Simulation summary

[r2SCAN+rVV10] hexagonal Sc4AlZrN4 in P6_3/mmc, (21-30) face: surface energy γ = 2.2 J/m2
[DFT (r2SCAN)] orthorhombic TaNbCu2Al2 in Amm2, (111) face: surface energy γ = 2.4 J/m2
[DFT (r2SCAN)] La5YTi6Sb6O36 in C2, (211) surface: surface energy γ = 1.2 J/m2
[r2SCAN+rVV10] orthorhombic Ta2Co2GaSb in Pmc2_1, (011) face: surface energy γ = 1.9 J/m2